Simulation summary

Compound, System, Theory, Remark, Co solute magnetic moment [μB]
Co at the (112̄3)[11̄00] symmetric tilt grain boundary in hcp Ru, "replacing Ru, 1.21 solute atoms per nm²", DFT (PBEsol), the functionals differ on the solute's moment, 0.76
CsCl-type RuAl Σ3 (112)[11̄0] symmetric tilt boundary with Co replacing Al, 1.15 at/nm² of solute, DFT (LDA), the functionals differ on the solute's moment, 0.00
CsCl-type NiAl Σ3 (112)[11̄0] symmetric tilt boundary with Co replacing Ni, 2.49 at/nm² of solute, DFT (PBEsol), the solute's site lies off the boundary plane; the functionals differ on the solute's moment, 0.00
Co substituting for Si at the Σ3 (112)[1-10] symmetric tilt grain boundary in fluorite CoSi2, 0.96 at/nm² of solute, DFT (LDA), the functionals differ on the solute's moment, 0.46